DFT results

[r²SCAN+rVV10//rev-vdW-DF2] adsorbed SiH₃N(C(CH₃)(NCH₃))(CH₃) on the (101̄5) surface of ruthenium (remark: the same calculation in rev-vdW-DF2 missed its lab check on binding energies): Gibbs free energy change on adsorption (harmonic) at 200 °C and 10 Pa = -3.69 eV, Gibbs free energy change on adsorption (harmonic) at 300 °C and 10 Pa = -3.34 eV, Gibbs free energy change on adsorption (harmonic) at 400 °C and 10 Pa = -3.00 eV
[HSE06-D3(BJ)//r²SCAN+rVV10] F/α-cristobalite SiO₂(101) at a coverage of 4.9 nm⁻², etch step (*O)SiF3 + COF2(g) → *OCOF + SiF4(g) (COF2 breaking the last Si-O back bond; once the site has reacted with 2 HF), A_cell = 1.63 nm² (remark: not checked against measurements): reactant adsorption energy (negative if bound) = -0.37 eV, overall reaction energy (isolated reactants to isolated products) = -0.01 eV, energy of the separated products relative to the separated reactants for the best site found = -0.16 eV, E(adsorbed products) − E(separated reactants) = -0.27 eV